Computed values

Crystal & Symmetry & Case & Theory & Result \\
\hline
ordered Ta$_{0.5}$Nb$_{0.5}$Sb & Imm2 & biaxial ε$_{∥}$ = -0.8%, (100) plane & PBEsol & cell parameter a 3.717 Å; unit-cell parameter b 3.675 Å; unit cell dimension c 11.99 Å; calculated density 10.49 g/cc; mean distance to the closest neighbouring atom 2.764 Å; shortest Nb–neighbor distance in the first coordination shell 2.763 Å \\
B6N5As & R32 & at 1.5 GPa & rev-vdW-DF2 & cell parameter a 4.617 Å; unit cell dimension c 19.07 Å; calculated density 2.969 g/cc; mean distance to the closest neighbouring atom 1.512 Å; shortest As–neighbor distance in the first coordination shell 1.819 Å; longest As–neighbour distance in the first coordination sphere 1.819 Å \\
NbW$_{2}$CN$_{2}$ & P$\bar{6}$m2 & ε_[0001] = +2.4%, uniaxial & LDA & cell parameter a 2.872 Å; unit cell dimension c 8.674 Å; calculated density 13.41 g/cc; mean distance to the closest neighbouring atom 2.189 Å; shortest Nb–neighbor distance in the first coordination shell 2.237 Å; longest Nb–neighbour distance in the first coordination sphere 2.237 Å \\
MgB$_{2}$CrO$_{6}$ & R$\bar{3}$ & - & PBE+U & cell parameter a 4.649 Å; unit cell dimension c 14.60 Å \\